Calculated properties

r2SCAN meta-GGA predicts that triclinic Nb2V5Mo4 in P-1 has an interband contribution to ε2 at 3 eV of 22 and an interband contribution to ε2 at 5 eV of 14. r2SCAN meta-GGA gives MgTiIrCu in F-43m an interband contribution to ε2 at 0.5 eV of 40, an interband contribution to ε2 at 0.75 eV of 38, an interband contribution to ε2 at 1 eV of 34, an interband contribution to ε2 at 1.25 eV of 21, an interband contribution to ε2 at 1.5 eV of 15 and an interband contribution to ε2 at 2 eV of 20. r2SCAN meta-GGA gives Ca2Pd3AuSi4 in P-4m2 an interband contribution to ε2 at 3 eV of 8.0 and an interband contribution to ε2 at 5 eV of 6.5. r²SCAN+rVV10 gives orthorhombic YSn2Se4 in Cmcm an interband contribution to ε2 at 3 eV of 12 and an interband contribution to ε2 at 5 eV of 8.2. r²SCAN+rVV10 predicts that tetragonal In4GeSb2Po in I-42m has an interband contribution to ε2 at 0.5 eV of 3.0, an interband contribution to ε2 at 0.75 eV of 3.1, an interband contribution to ε2 at 1 eV of 3.5, an interband contribution to ε2 at 1.25 eV of 4.7, an interband contribution to ε2 at 1.5 eV of 11 and an interband contribution to ε2 at 2 eV of 13. r2SCAN meta-GGA gives IrPd3Ge4 in Pm an interband contribution to ε2 at 0.5 eV of 48, an interband contribution to ε2 at 0.75 eV of 32, an interband contribution to ε2 at 1 eV of 21, an interband contribution to ε2 at 1.25 eV of 24, an interband contribution to ε2 at 1.5 eV of 24 and an interband contribution to ε2 at 2 eV of 21. r2SCAN meta-GGA predicts that rhombohedral Ba2Mg2Al15 in R-3m has an interband contribution to ε2 at 3 eV of 13 and an interband contribution to ε2 at 5 eV of 3.0. r2SCAN meta-GGA predicts that orthorhombic Ca4In3Si in Pmm2 has an interband contribution to ε2 at 0.5 eV of 9.8, an interband contribution to ε2 at 0.75 eV of 7.9, an interband contribution to ε2 at 1 eV of 9.3, an interband contribution to ε2 at 1.25 eV of 10, an interband contribution to ε2 at 1.5 eV of 20 and an interband contribution to ε2 at 2 eV of 19. r2SCAN meta-GGA predicts that orthorhombic Ba2RhAu in Amm2 has an interband contribution to ε2 at 3 eV of 9.5 and an interband contribution to ε2 at 5 eV of 4.1. r2SCAN meta-GGA gives CuZn2Ga in P4/mmm an interband contribution to ε2 at 3 eV of 17 and an interband contribution to ε2 at 5 eV of 3.8. r2SCAN meta-GGA gives BaSrZn2 in P4/mmm an interband contribution to ε2 at 0.5 eV of 54, an interband contribution to ε2 at 0.75 eV of 38, an interband contribution to ε2 at 1 eV of 29, an interband contribution to ε2 at 1.25 eV of 18, an interband contribution to ε2 at 1.5 eV of 14 and an interband contribution to ε2 at 2 eV of 11. r2SCAN meta-GGA predicts that hexagonal Cu3Al in P6_3/mmc has an interband contribution to ε2 at 0.5 eV of 23, an interband contribution to ε2 at 0.75 eV of 25, an interband contribution to ε2 at 1 eV of 28, an interband contribution to ε2 at 1.25 eV of 14, an interband contribution to ε2 at 1.5 eV of 7.1 and an interband contribution to ε2 at 2 eV of 3.8.